compound & system & functional & remark & energy of the reversed state relative to the start, with the dopants left in place [meV per formula unit] & spontaneous polarization (half the charge switched along c) [μC/cm²] \\
\hline
wurtzite-type Al0.67Sc0.33N with magnesium substituted on 4.17% and hafnium on 4.17% of the cation sites & σ = 0, Al28Sc16Hf2Mg2N48 SQS (one configuration), homogeneous P reversal, wurtzite → h-BN-like → inverted wurtzite & r2SCAN+rVV10 & not checked against measurements & 6.9 & 103.8 \\
polar orthorhombic (Pca21) ZrO2 with Ce on 12.5% of the cation sites & (111) film, +2% biaxial strain, Zr28Ce4O64 SQS cell, homogeneous polarization switching via the tetragonal phase & LDA & not checked against measurements & -2.6 & 44.0 \\